DFT results

Ti(NH₂)Cl₃ adsorbed on TiN(100) exposing both N and Ti atoms by rev-vdW-DF2 → N–H bond length in the adsorbate 1.02 Å
Mo(NH₂)Br₂ adsorbate on the mixed molybdenum/nitrogen termination of beta-Mo₂N(001) by rev-vdW-DF2 (remark: some starts fell apart, so it may be short-lived) → N–H bond length in the adsorbate 1.02 Å
adsorbed Ta(NH)I₄ on ε-TaN(10-11) (N termination) by rev-vdW-DF2 → N–H bond length in the adsorbate 1.03 Å